Calculated properties

According to r2SCAN+rVV10, C8H10CuNS (R3, rhombohedral) has a ⟨V_Bader⟩(N) of 8.9 Å^3, a ⟨V_Bader⟩(H) of 6.7 Å^3, a ⟨V_Bader⟩(Cu) of 15.9 Å^3, a ⟨V_Bader⟩(C) of 10.3 Å^3 and a ⟨V_Bader⟩(S) of 26.6 Å^3. According to r²SCAN, O6Tl2UZr (Fm-3m, cubic) has a ⟨V_Bader⟩(Tl) of 23.5 Å^3, a ⟨V_Bader⟩(U) of 13.9 Å^3, a ⟨V_Bader⟩(Zr) of 10.3 Å^3 and a ⟨V_Bader⟩(O) of 13.3 Å^3.